DFT results

r2SCAN+rVV10 run on vacuum-separated Hf₀.₅Zr₀.₅O₂ (010) slab containing 6 cation planes and constructed from the non-centrosymmetric orthorhombic structure (space group Pca2_1), polarization along c, alternating Hf and Zr planes, 2 O per 27 Å² cell on each surface replaced by 2 F each (remark: not checked against measurements; it may have no barrier to the lower form; only metastable; the k-mesh can miss a band edge) finished: ionisation potential averaged over the two faces = 7.69 eV, EA (average of both surfaces) = 3.26 eV, theoretical band gap (counting any surface states) = 4.4 eV
one-shot HSE06 on r2SCAN+rVV10 orbitals and geometries run on vacuum-separated ZrO₂ (110) slab containing 8 cation planes and constructed from the non-centrosymmetric orthorhombic structure (space group Pca2_1), c as the polar axis, uptake of 1 H₂O per surface in a 37 Å² cell (remark: this method missed its lab check; sensitive to the arrangement of H; the k-mesh can miss a band edge) finished: IE from the bulk valence band edge (two-face mean) = 7.12 eV
HSE06 on r2SCAN+rVV10 geometries run on vacuum-separated HfO₂ (001) slab containing 2 cation planes and constructed from the non-centrosymmetric orthorhombic structure (space group Pca2_1), polar c axis, 2 H₂O adsorbed on each surface per 26 Å² cell, surfaces labeled by the as-cut polarization (remark: not checked against measurements; the film left that phase as it relaxed, and what it became depends on the search; sensitive to the arrangement of H; the k-mesh can miss a band edge) finished: ionisation energy of the positively polarised face = 5.75 eV, ionization energy (IE) at the face with negative polarization charge = 5.75 eV, depth of the conduction band minimum below the vacuum level of the positive polar face = 0.71 eV, χ (P⁻ surface) = 0.71 eV, theoretical band gap (counting any surface states) = 5.0 eV
r2SCAN+rVV10 run on substrate-free ultrathin film of anatase-type TiO₂ (parent space group I41/amd, (112) orientation, 10 cation layers), unpassivated (remark: the same calculation in HSE06 missed its lab check; the k-mesh can miss a band edge) finished: IE from the bulk valence band edge (two-face mean) = 8.17 eV